Calculated properties

| crystal | case | theory | remark | result |
|---|---|---|---|---|
| amorphous InGaZnO4 (cooled at 270 K/ps) | O atom (bonded to 2 In, 1 Ga and 1 Zn at 1.86 to 2.42 Å), defect-free, quenched sample 7 | LAK on r2SCAN geometries | such values missed their lab check; a learned potential made the glass | ¹⁷O C_Q 3.30 MHz |
| a-InGaZnO (In:Ga:Zn = 2:1:1) | O atom (bonded to 1 In, 1 Ga and 2 Zn; to 1 In, 1 Ga and 1 Zn without the defect; 2.70 Å from the defect) at an O vacancy holding two H (charge 0; as two H on metals; the missing O was bonded to 3 In and 1 Zn; nearest metals In at 2.0 Å, In at 2.2 Å, In at 2.3 Å, Zn at 3.1 Å and Ga at 3.6 Å) | HSE06 on r2SCAN geometries | such values missed their lab check; a learned potential made the glass; the sign means little, as η is near 1 | ¹⁷O C_Q -2.82 MHz |
| a-InGaZnO (In:Ga:Zn = 2:2:1) | O atom (bonded to 2 In, 1 Ga and 1 Zn; 2.45 Å from the defect) at interstitial H (charge -1; as H on metal; nearest metals Ga at 1.8 Å, In at 2.0 Å, In at 2.7 Å, In at 3.0 Å and Ga at 3.0 Å) | LAK on r2SCAN geometries | such values missed their lab check; a learned potential made the glass; usually not the lowest form at this charge; the sign means little, as η is near 1 | ¹⁷O C_Q -1.44 MHz |
| a-GaZnO (Ga:Zn = 1:5) | O atom (bonded to 4 Zn; 3.89 Å from the defect) at interstitial H (charge -1; as H on metal; nearest metals Ga at 1.6 Å, Zn at 2.0 Å, Zn at 2.8 Å, Zn at 2.9 Å and Zn at 3.1 Å) | HSE06 on r2SCAN geometries | such values missed their lab check; a learned potential made the glass; usually not the lowest form at this charge; includes a lasting rearrangement of the glass | ¹⁷O C_Q -2.55 MHz |
| amorphous In-Ga oxide (In:Ga = 1:1) | O atom (bonded to 1 In and 2 Ga; 2.58 Å from the defect) at interstitial H (charge -1; as a hydroxyl; nearest metals Ga at 2.5 Å, In at 2.6 Å, Ga at 2.8 Å, In at 3.2 Å and In at 3.3 Å) | r2SCAN meta-GGA | such values missed their lab check; a learned potential made the glass; metals trap two of the electrons, and in HSE06 such forms are almost never as stable as charge +1 | ¹⁷O C_Q 6.12 MHz; quadrupolar asymmetry 0.46 |
| a-InGaZnO (In:Ga:Zn = 5:1:6) | O atom (bonded to 2 In, 1 Ga and 1 Zn at 1.82 to 2.45 Å), defect-free, melt-quenched sample 4 | r2SCAN meta-GGA | such values missed their lab check; a learned potential made the glass | ¹⁷O C_Q 4.04 MHz; quadrupolar asymmetry 0.29 |
| a-InGaZnO (In:Ga:Zn = 1:2:1) | O atom (bonded to 2 In and 1 Zn at 1.93 to 2.12 Å), defect-free, melt-quenched sample 2 | LAK on r2SCAN geometries | such values missed their lab check; a learned potential made the glass | ¹⁷O C_Q 4.02 MHz |
| a-GaZnO (Ga:Zn = 5:1) | O atom (bonded to 4 Ga; to 3 Ga without the defect; 3.73 Å from the defect) at an O vacancy holding two H (charge +2; as one H on metal and a hydroxyl; the missing O was bonded to 3 Ga; nearest metals Ga at 1.8 Å, Ga at 1.9 Å, Ga at 2.2 Å, Ga at 3.4 Å and Ga at 3.7 Å) | HSE06 on r2SCAN geometries | such values missed their lab check; a learned potential made the glass | ¹⁷O C_Q 3.49 MHz |
| a-InGaZnO (In:Ga:Zn = 2:1:2) | O atom (bonded to 2 In, 1 Ga and 1 Zn; 3.00 Å from the defect) at interstitial H (charge -1; as a hydroxyl; nearest metals In at 2.6 Å, Zn at 2.7 Å, In at 2.7 Å, In at 2.7 Å and In at 2.8 Å) | HSE06 on r2SCAN geometries | such values missed their lab check; a learned potential made the glass; it may ionize in a larger cell; metals trap two of the electrons, and in HSE06 such forms are almost never as stable as charge +1; includes a lasting rearrangement of the glass | ¹⁷O C_Q -1.61 MHz |